Calculated properties

crystal; system; functional; remark; relaxation volume (charge +1, Fermi level at the valence band top) [Å³]; relaxation volume (charge +1, Fermi level at the conduction band bottom) [Å³]; slope of the formation energy with tensile biaxial strain in the (001) plane (charge +1, Fermi level at the valence band top) [meV/%]; slope of the formation energy with tensile strain under uniaxial stress along [100] (charge +1, Fermi level at the valence band top, minimum over orientations) [meV/%]; slope of the formation energy with tensile strain under uniaxial stress along [100] (charge +1, Fermi level at the valence band top, maximum over orientations) [meV/%]
4H-carborundum; arsenic-on-silicon substitution adjacent to a magnesium-on-silicon substitution, energetically preferred configuration in each charge state; HSE06 hybrid DFT; not checked against measurements; 9.3; 9.7; -232; -93; -89